hydroxylated m-HfO₂(1̄11) slab with 2.3 singly coordinated and 2.3 bridge-bonded OH groups per nm² of surface, surface Hf atom (bonded to 6 O, and to F of the adsorbate; 1.5 Å below the adsorbate-free surface's top heavy atom; one of 2 alike) beside reacted F2 (split into 2 × F (on Hf)), areal coverage of 0.76 per square nanometer by r2SCAN+rVV10 (remark: other products may be lower) → min. Hf-O bond distance 2.01 angstrom, longest Hf-O bond distance 2.30 angstrom, r(Hf_surf–F_ads) 1.99 angstrom